Computed values

According to DFT (PBE), CdZnSeS [#25] (superlattice period 1 + 1) has a density ρ of 4.861 g/cc, an average nearest-neighbor distance of 2.462 angstrom, an a-axis lattice constant of 4.072 angstrom, a lattice parameter b of 4.121 angstrom, a c of 5.880 angstrom and a mean nearest-neighbour (NN) distance of selenium for a coordination number of 4 of 2.567 angstrom.
According to DFT (PBEsol), In2AlGaSb2As2 [#7] (superlattice period 2 + 2) has a density ρ of 5.228 g/cc, an average nearest-neighbor distance of 2.549 angstrom, an a-axis lattice constant of 7.471 angstrom, a lattice parameter b of 8.662 angstrom, a c of 7.486 angstrom and a β angle of the conventional unit cell of 109.3 deg.
At the DFT (PBEsol) level, Sn2Pb2S2SeTe [Pm] (2 + 2 superlattice) shows a density ρ of 6.897 g/cc, an average nearest-neighbor distance of 2.829 angstrom, an a-axis lattice constant of 4.295 angstrom, a lattice parameter b of 4.232 angstrom, a c of 12.22 angstrom and a β angle of the conventional unit cell of 90.78 deg.
According to DFT (PBE), Hf2CN [#123] (superlattice period 1 + 1) has a density ρ of 13.15 g/cc, an average nearest-neighbor distance of 2.295 angstrom, an a-axis lattice constant of 3.247 angstrom, a c of 4.589 angstrom, a mean nearest-neighbour (NN) distance of nitrogen for a coordination number of 6 of 2.295 angstrom and a mean nearest-neighbour (NN) distance of carbon for a coordination number of 6 of 2.295 angstrom.